1. Si3Ge5 (space group P-43m): GFN1-xTB (tight binding) volume 23.4 Å³ per atom